DFT results

DFT-r2SCAN run on cubic copper in Fm-3m, substitutional Co-Mn pair (both on Cu sites), 108-site supercell, 2.56 Å apart, on lattice sites 2.53 Å apart, sharing 4 host neighbours, parallel moments (remark: a lower filling of the d orbitals may be missing) finished: magnetic moment of Co = 1.87 μB, magnetic moment of Mn = 3.88 μB